| Crystal | Symmetry | Method | Average volume of tantalum atoms by Bader partitioning [Å³] | Average volume of niobium atoms by Bader partitioning [Å³] | Average volume of iridium atoms by Bader partitioning [Å³] |
|---|---|---|---|---|---|
| Ir3Nb2Ta | P4/mmm, No. 123 | r²SCAN | 12.6 | 12.8 | 19.0 |